With DFT (PBEsol), we obtain for NbRuCo2 (Pmm2) (-0.5% uniaxial strain along [100]) a maximum distance from Nb to its first-shell neighbors of 2.668 Å and an average transverse strain of 0.183 %.